NF3 adsorbed on bare C54-TiSi2(001), coverage 0.64 per nm², intact
functional: r2SCAN+rVV10
remark: the thin slab distorts; the surface is metastable, as it has a lower form; at best metastable, as a reacted form is lower in r2SCAN+rVV10
deformation energy of the surface: 0.02 eV
deformation energy of the adsorbate: 0.00 eV
interaction energy of the deformed adsorbate and surface: -0.59 eV
nonlocal dispersion term of the adsorption energy: -0.19 eV
zero-point energy change on adsorption: 0.01 eV
highest harmonic wavenumber of the adsorbate: 888 cm-1

AlMe2Cl adsorbed on TiN(111), with a full layer of F in the places of the next N, molecular adsorption, coverage 1.08 nm⁻²
functional: r2SCAN+rVV10
remark: an idealized termination
deformation energy of the surface: 0.15 eV
deformation energy of the adsorbate: 0.14 eV
interaction energy of the deformed adsorbate and surface: -0.86 eV
nonlocal dispersion term of the adsorption energy: -0.36 eV